Simulation summary

Cs₄Ag₃CuF₁₂ in Im3̄m, cubic / r2SCAN+U / theoretical band-gap energy: 0.00 eV
Ba₂SiTe₂Se₂ in P2₁/m, monoclinic / HSE06 / theoretical band-gap energy: 2.30 eV
CaRh2PdGa4 in R-3m / r2SCAN / theoretical band-gap energy: 0.00 eV
RbHSO₄ in Pc, monoclinic / r2SCAN / theoretical band-gap energy: 6.22 eV
Ba₂Ag₅Ga₃ in P4̄m2, tetragonal / r2SCAN / theoretical band-gap energy: 0.00 eV
UO(AsO4) in C2/c / r2SCAN+U / theoretical band-gap energy: 2.34 eV
Rb₃GePSe₇ in P1̄, triclinic / r2SCAN+rVV10 / theoretical band-gap energy: 1.88 eV
Cs2AgCl5 in I4mm / HSE06 / theoretical band-gap energy: 1.04 eV
Na3Nd(BO3)2 in P21/c / HSE06 (remark: 4f levels left out) / theoretical band-gap energy: 5.64 eV
C₂H₄N₈O₂Zn in C2/c, monoclinic / HSE06 / theoretical band-gap energy: 5.64 eV
TlBiCo₂Cl₈ in R3̄, rhombohedral / r2SCAN+U+rVV10 / theoretical band-gap energy: 3.07 eV
In₆IrCl₁₀ in P1̄, triclinic / r2SCAN+rVV10 / theoretical band-gap energy: 0.00 eV
SrPt₂Au₁₀ in Fmmm, orthorhombic / r2SCAN / theoretical band-gap energy: 0.00 eV
VP3O9 in Cc / r2SCAN+U / theoretical band-gap energy: 1.71 eV
La2GeBr2 in P-3m1 / r2SCAN+rVV10 / theoretical band-gap energy: 0.56 eV
Tm₂(CO₃)₃ in I2₁3, cubic / HSE06 (remark: 4f levels left out) / theoretical band-gap energy: 7.87 eV